First-principles data

compound  symmetry  system  theory  remark  formation energy E_f [eV]
tetragonal GaZn2V  P4/mmm, no. 123  point defect Zn_{V}^0, 32-atom supercell, referenced to the pure elements  PET-OMat-S (machine-learned potential)  -  1.4
Ga5Al3As6Sb2  Pm  neutral Ga vacancy (site 2 of 5), 32-atom cell, from the pure elements  HSE  doubtful: it includes the strain energy of another functional's geometry  3.7